## clean (100) surface of TiN, reaction [C4H10O3P]* + Mo(CO)6 → [C4H10O3P]Mo(CO)5* + CO at a full inhibitor layer of butylphosphonic acid (bound by BuPO3H2 → PC4H10O3* + ½ H2; 5.6 per nm²), less one molecule per cell,, A = 1.78 nm² per cell
r2SCAN+rVV10 results
remark: not checked against measurements; from a constrained structure, not a true saddle; its electronic state is in doubt
activation energy from the adsorbed state: 3.83 eV

## pristine Ru(0001), reaction Al(iBu)3 → Al(iBu)2* + iBu* (Al(iBu)3 = triisobutylaluminium) at a full inhibitor layer of aniline (bound by aniline → C6H6N* + ½ H2; 1.9 per nm²), 1.57 nm² periodic slab, gas held at 10 Pa
transition-state theory on optB88-vdW//r2SCAN+rVV10 results
remark: not checked against measurements; an unconfirmed saddle; with estimated vibrations
lg(k/s⁻¹) for the reaction starting from the adsorbed state, 250 °C: -2.1

## a-HfO2 with a surface OH coverage of 6.7 per nm², reaction O-H* + HfCl4 → O-HfCl3* + HCl at a full inhibitor layer of CF3C2H4SH (bound by CF3C2H4SH + OH* → C3H4SF3* + H2O; 3.3 per nm²), 1.19 nm² periodic slab, gas held at 10 Pa
transition-state theory on HSE06-D3(BJ)//r2SCAN+rVV10 results
remark: not checked against measurements; an unconfirmed saddle; one patch of a glass that a learned potential made; the separated products may be too high; with estimated vibrations
log₁₀ of the net reaction rate per surface site (s⁻¹) at 150 °C, side reactions ignored: 4.2
log₁₀ of the net reaction rate per surface site (s⁻¹) at 250 °C, side reactions ignored: 4.1
log₁₀ of the net reaction rate per surface site (s⁻¹) at 350 °C, side reactions ignored: 4.1

## pristine W(110), MoCl5 adsorbed on a full inhibitor layer of CF3C2H4SH (bound by CF3C2H4SH → C3H4SF3* + ½ H2; 6.1 per nm²), less one molecule per cell,, A = 1.48 nm² per cell
transition-state theory on r2SCAN+rVV10 results
remark: not checked against measurements; it binds more strongly between the inhibitors; the reference layer relaxed to a lower form; with estimated vibrations
log10 of the rate coefficient for molecular desorption in s⁻¹ at 250 °C: 12.7